Simulation summary

According to RPBE, the (01-12) surface of NiCuSb2 in P-3m1 has a DFT-RPBE CO adsorption energy of -0.93 eV.
At the RPBE level, the (0001) Ag1 Bi2 Te4 surface in No. 166 shows a DFT-RPBE CO adsorption energy of -0.01 eV, a DFT-RPBE COOH adsorption energy of 0.41 eV and a RPBE adsorption energy difference (CO minus COOH) of -0.42 eV.
At the RPBE level, Hf1 Na2 Te3 in No. 12 (slab: large) (remark: relaxed again to a volume 9% larger than its try's) shows a DFT-RPBE CO adsorption energy of -0.54 eV.
According to RPBE, the (112) Ga2 Hf1 Ir5 surface in No. 123 has a DFT-RPBE CO adsorption energy of -2.19 eV.
According to RPBE, the (112̄2) Ni2 Sb1 Sn1 surface in No. 187 has a DFT-RPBE CO adsorption energy of -1.09 eV.
According to RPBE, the (0001) As1 Sn2 Te1 surface in No. 166 has a DFT-RPBE CO adsorption energy of -0.01 eV, a DFT-RPBE COOH adsorption energy of 0.23 eV and a RPBE adsorption energy difference (CO minus COOH) of -0.24 eV.
According to RPBE, the (010) K1 Ni1 O1 surface in No. 69 (remark: relaxed again into space group I4/mmm, with a volume 12% larger than its try's) has a DFT-RPBE CO adsorption energy of -0.87 eV.
At the RPBE level, Ga1 In5 Rh3 Te1 in No. 42 (remark: −1.57 eV and −1.53 eV on other faces) shows a DFT-RPBE CO adsorption energy of -1.32 eV.
At the RPBE level, the (0001) Nb2 S6 Ti1 surface in No. 164 shows a DFT-RPBE CO adsorption energy of -0.01 eV, a DFT-RPBE COOH adsorption energy of -0.05 eV and a RPBE adsorption energy difference (CO minus COOH) of 0.04 eV.
According to RPBE, the (010) B1 C1 Nb2 surface in No. 63 has a DFT-RPBE CO adsorption energy of -2.81 eV.
At the RPBE level, the (001) N1 Ta1 W1 surface in No. 129 shows a DFT-RPBE CO adsorption energy of -0.75 eV.
At the RPBE level, the (110) Hf1 Ir4 Sc2 Ti1 surface in No. 139 shows a DFT-RPBE CO adsorption energy of -1.68 eV.
At the RPBE level, the (100) Cu1 O2 Pt1 surface in No. 47 shows a DFT-RPBE CO adsorption energy of -0.42 eV, a DFT-RPBE COOH adsorption energy of -0.34 eV and a RPBE adsorption energy difference (CO minus COOH) of -0.08 eV.
At the RPBE level, the (001) surface of Ti3WAl2Si6 in Cm shows a DFT-RPBE CO adsorption energy of -1.03 eV.
According to RPBE, the (0001) Al2 Ni2 Si1 surface in No. 164 has a DFT-RPBE CO adsorption energy of -0.76 eV.
At the RPBE level, the (0001) In1 Sb2 Te4 surface in No. 166 shows a DFT-RPBE CO adsorption energy of -0.01 eV.